First-principles data

DFT-LDA predicts that Hf-substituted perovskite SrTiO₃ (7 Hf on Ti sites per 8 formula units) (one SQS supercell relaxed to zero stress, P-1 symmetry, apc ≤ bpc ≤ cpc, monodomain, fixed-strain response at T = 0 K) (remark: not checked against measurements; omits the quantum motion that keeps real SrTiO3 non-polar) has a large-signal εr (E ∥ b, ±1 MV/cm) of 42.3, an induced dipole moment per unit volume along b in a 1 MV/cm field of 3.65 μC/cm² and an energy-storage density W at E = 1 MV/cm (E ∥ b) of 1.80 J/cm³.
DFT-LDA gives CaZrO₃ perovskite ((111)-oriented film under 0% biaxial strain, space group P21/c, pseudocubic axes with a ≤ b ≤ c, single domain, 0 K, constant strain) (remark: not checked against measurements) a cross-plane relative permittivity εr from the D–E chord between ±1 MV/cm of 38.1, an out-of-plane polarization change ΔP⊥ under an applied field of 1 MV/cm of 3.29 μC/cm² and an energy stored per unit volume at a through-thickness field of 1 MV/cm of 1.64 J/cm³.